{"formula": "MoRh2Pt6", "sg": "P42/mnm", "xc": "r2SCAN meta-GGA", "avg. Bader vol. (Mo) [Å^3]": 11.7, "avg. Bader vol. (Rh) [Å^3]": 13.6, "avg. Bader vol. (Pt) [Å^3]": 15.8}
{"formula": "Zr3Ni2RuGa3", "sg": "P-62m", "xc": "r2SCAN meta-GGA", "avg. Bader vol. (Zr) [Å^3]": 13.9, "avg. Bader vol. (Ni) [Å^3]": 17.2, "avg. Bader vol. (Ru) [Å^3]": 19.3, "avg. Bader vol. (Ga) [Å^3]": 16.2}
{"formula": "elpasolite Cs2NaPuCl6", "xc": "r2SCAN+U", "avg. Bader vol. (Cs) [Å^3]": 40.7, "avg. Bader vol. (Na) [Å^3]": 8.8, "avg. Bader vol. (Pu) [Å^3]": 19.9, "avg. Bader vol. (Cl) [Å^3]": 35.4}
{"formula": "MgRh6Ge3P", "sg": "P-6m2", "xc": "r2SCAN meta-GGA", "avg. Bader vol. (Mg) [Å^3]": 6.5, "avg. Bader vol. (Rh) [Å^3]": 16.5, "avg. Bader vol. (Ge) [Å^3]": 14.7, "avg. Bader vol. (P) [Å^3]": 11.7}
{"formula": "Y3P2S", "sg": "Immm", "xc": "r2SCAN meta-GGA", "avg. Bader vol. (Y) [Å^3]": 15.0, "avg. Bader vol. (P) [Å^3]": 30.4, "avg. Bader vol. (S) [Å^3]": 27.9}
{"formula": "K2FeC4O4", "sg": "Fddd", "xc": "r2SCAN meta-GGA", "avg. Bader vol. (K) [Å^3]": 21.2, "avg. Bader vol. (Fe) [Å^3]": 12.2, "avg. Bader vol. (C) [Å^3]": 13.0, "avg. Bader vol. (O) [Å^3]": 19.1}
{"formula": "Ti4CuSnN2", "sg": "P-6m2", "xc": "r2SCAN meta-GGA", "avg. Bader vol. (Ti) [Å^3]": 9.9, "avg. Bader vol. (Cu) [Å^3]": 19.6, "avg. Bader vol. (Sn) [Å^3]": 24.0, "avg. Bader vol. (N) [Å^3]": 11.6}
{"formula": "Y3Bi2Te", "sg": "Immm", "xc": "r2SCAN+rVV10", "avg. Bader vol. (Y) [Å^3]": 17.4, "avg. Bader vol. (Bi) [Å^3]": 44.2, "avg. Bader vol. (Te) [Å^3]": 42.0}
{"formula": "In2HfI2Cl4", "sg": "C2/m", "xc": "r2SCAN+rVV10", "avg. Bader vol. (In) [Å^3]": 31.5, "avg. Bader vol. (Hf) [Å^3]": 12.2, "avg. Bader vol. (I) [Å^3]": 46.3, "avg. Bader vol. (Cl) [Å^3]": 29.9}
{"formula": "Ba2AlTeO6", "sg": "R-3m", "xc": "r2SCAN meta-GGA", "avg. Bader vol. (Ba) [Å^3]": 22.7, "avg. Bader vol. (Al) [Å^3]": 3.4, "avg. Bader vol. (Te) [Å^3]": 10.5, "avg. Bader vol. (O) [Å^3]": 13.8}
{"formula": "Co2RhPd", "sg": "P4/mmm", "xc": "r2SCAN meta-GGA", "avg. Bader vol. (Co) [Å^3]": 10.7, "avg. Bader vol. (Rh) [Å^3]": 15.1, "avg. Bader vol. (Pd) [Å^3]": 15.5}
{"formula": "La2Au3Zn2", "sg": "Cmcm", "xc": "r2SCAN meta-GGA", "avg. Bader vol. (La) [Å^3]": 22.3, "avg. Bader vol. (Au) [Å^3]": 27.2, "avg. Bader vol. (Zn) [Å^3]": 15.9}